First-principles data

An interstitial H atom neighboring a vacant Zn site in GaInO4Zn (P2/m) (Ga and Zn ordered in rows, charge -1, atom: Ga with 5 O at 1.87 to 2.02 Å, 3.1 Å from the defect) was studied in r2SCAN ΔSCF (remark: such values missed their lab check, which had only other elements), where its Ga 2p core-level shift relative to the perfect crystal equals -0.62 eV, its Ga 2p initial-state CLS vs. defect-free bulk equals -0.63 eV and its final-state contribution to the Ga 2p core-level shift relative to the perfect crystal equals 0.01 eV.